Computed values

crystal	case	functional	Hf-O distance (bond that the reaction breaks) [Å]	Hf-O Mayer bond order (bond that the reaction breaks)	H-H distance (bond that the reaction breaks) [Å]	H-H Mayer bond order (bond that the reaction breaks)	Hf-H distance (bond that the reaction forms) [Å]	Hf-H Mayer bond order (bond that the reaction forms)
post-reaction complex of the gas-phase protolysis HfH(CH3O)3 + H2 → HfH2(CH3O)2 + CH3OH	multiplicity: singlet	ωB97X-D3(BJ)	2.32	0.29	2.35	0.00	1.90	0.94